First-principles data

gaseous MgH(NEt2)⁺, doublet, cation of: (diethylamido)hydridomagnesium; ωB97X-D3(BJ); magnesium–hydrogen distance (centre to ligand): 1.663 Å; Mg–N separation: 2.060 Å; θ_H-Mg-N: 180 deg